{"compound": "palladium(001) on zinc aluminate (001)", "method": "r2SCAN+rVV10 with HSE06 band edges", "n-type Schottky barrier height [eV]": 3.13}
{"compound": "zircon-type hafnium silicate (101) deposited on body-centered cubic niobium(110)", "method": "r2SCAN+rVV10", "remark": "an idealized interface; this method failed its lab check", "frozen-ion A/C of the interface [m²/F]": -0.6, "interface contribution to EOT (frozen ions) [Å]": -0.2}
{"compound": "Pmmn Cu3Sn(001) on P4/mbm Nb3Si2(100)", "method": "r2SCAN+rVV10", "ideal work of separation (W_sep) [J m⁻²]": 3.12, "closest atomic contact across the interface [Å]": 2.30, "V_CPD [eV]": 1.18}
{"compound": "trigonal tantalum hemicarbide (0001) deposited on tetragonal zinc tin phosphide (101)", "method": "r2SCAN+rVV10", "closest atomic contact across the interface [Å]": 2.47, "interface dipole barrier [eV]": 0.18}
{"compound": "tetragonal Ta5Ge3(101) deposited on monoclinic ScAl3N4(010) [wurtzite (11-20)]", "method": "r2SCAN+rVV10", "closest atomic contact across the interface [Å]": 2.03, "interface dipole barrier [eV]": 1.24}
{"compound": "crystalline Ir3Zn on an a-HfO2 substrate, with 2 interfacial O atoms per nm²", "method": "r²SCAN", "remark": "a learned potential made the glass", "vacuum work function of the electrode cleaved from the insulator [eV]": 5.677, "unrelaxed work of separation [J m⁻²]": 1.741}
{"compound": "face-centered cubic palladium(100) deposited on tetragonal Zr5Te4(110)", "method": "r2SCAN+rVV10", "ideal work of separation (W_sep) [J m⁻²]": 2.58, "closest atomic contact across the interface [Å]": 2.47, "V_CPD [eV]": 1.60}
{"compound": "hexagonal terbium(10-11) deposited on rhombohedral Ca2PI(0001)", "method": "r2SCAN+rVV10", "closest atomic contact across the interface [Å]": 3.07, "interface dipole barrier [eV]": -0.56}
{"compound": "film of rhombohedral magnesium titanate (01-12) on orthorhombic perovskite sodium magnesium fluoride (010)", "method": "r2SCAN+rVV10 with HSE06 band edges", "Ev(MgTiO3) - Ev(NaMgF3) [eV]": 2.03, "Ec(MgTiO3) - Ec(NaMgF3) [eV]": -2.32}
{"compound": "I-42d CdGeAs2(101) on I-42m Cu2HgSiTe4(001)", "method": "r2SCAN+rVV10", "ideal work of separation (W_sep) [J m⁻²]": 0.51, "closest atomic contact across the interface [Å]": 2.40, "interface dipole barrier [eV]": -0.10}
{"compound": "monoclinic bismuth oxide (11-1) deposited on rhombohedral yttrium oxyfluoride (0001)", "method": "r2SCAN+rVV10", "ideal work of separation (W_sep) [J m⁻²]": 0.45, "closest atomic contact across the interface [Å]": 2.56, "interface dipole barrier [eV]": -0.47}
{"compound": "amorphous Si0.6Sr0.4O1.6 on GaN", "method": "r2SCAN with hybrid band edges", "remark": "a learned potential made the glass; this method failed a lab check: barrier for electrons", "Ec(Si0.6Sr0.4O1.6) - Ec(GaN) [eV]": 2.651}
{"compound": "Pm-3m LaAlO3(100) on Pnma Cd2GeAs4(001)", "method": "r2SCAN+rVV10", "ideal work of separation (W_sep) [J m⁻²]": 0.93, "closest atomic contact across the interface [Å]": 2.19, "interface dipole barrier [eV]": -1.73}
{"compound": "HfMo2 on Si(111)", "method": "r2SCAN with HSE06 band edges", "remark": "this method failed its lab check", "n-type Schottky barrier height [eV]": 0.34, "p-type Schottky barrier height [eV]": 0.78}
{"compound": "In0.9375Ga0.0625As0.5P0.5–In0.9375Al0.0625As0.1875P0.8125 heterointerface on a (001) InP substrate", "method": "HSE06+SOC", "Ec(In0.9375Al0.0625As0.1875P0.8125) - Ec(In0.9375Ga0.0625As0.5P0.5) [eV]": 0.225, "Ev(In0.9375Ga0.0625As0.5P0.5) - Ev(In0.9375Al0.0625As0.1875P0.8125) [eV]": 0.226, "calculated band gap Eg of In0.9375Ga0.0625As0.5P0.5 [eV]": 0.854, "calculated band gap Eg of In0.9375Al0.0625As0.1875P0.8125 [eV]": 1.306}
{"compound": "tantalum(110) on iridium oxide (110)", "method": "r2SCAN+rVV10", "remark": "this method failed its lab check", "separation work [J m⁻²]": 5.04, "adhesion energy Wad (capped at twice the metal's surface energy) [J m⁻²]": 5.04, "contact angle θ [degrees]": 40}